First-principles data

Q: What does rev-vdW-DF2 give for 1T''-VTe2 in C2/m (+2% biaxial strain in the (010) plane)?
A: The density of states within about 0.2 eV of the Fermi level is 0.625 states/eV per atom, the energy relative to the unstrained cell is 4.843 meV/atom and the mean in-plane stress, positive in tension is 1.539 GPa.

Q: What does DFT (LDA) give for Mg4ZnSe5 in R-3m (on the lattice of Cd4ZnSe5)?
A: The computed band gap is 0.83 eV.